Simulation summary

monoclinic zirconium dioxide, F-Nb pair (FO–NbZr), charge +1, spin 1/2, on the O site with 3 Zr at a mean 2.09 Å, about C1 symmetry, nucleus: Zr with 7 O at 2.05 to 2.29 Å, 3.37 Å from the atom with the most spin
functional: DD-PBE0 on HSE06 geometries
remark: not checked against measurements
quadrupole coupling eQVzz/h of ⁹¹Zr: -25.7 MHz